{"compound": "bare Ir(111)", "system": "surface Ir atom (bonded to 9 Ir, and to O of the adsorbate; level with the adsorbate-free surface's top heavy atom) beside intact adsorbed H2O, coverage 0.98 per nm²", "method": "r²SCAN ΔSCF on r²SCAN+rVV10 geometries", "Ir 4f7/2 binding energy (referenced to the Fermi level, calibrated to one measured line) [eV]": 60.64, "Ir 4f7/2 binding energy shift relative to the substrate peak [eV]": -0.17, "Ir 4f7/2 core-level shift excluding final-state screening, relative to the same line of the substrate [eV]": -0.19, "final-state component of the Ir 4f7/2 CLS (referenced to the substrate line) [eV]": 0.02}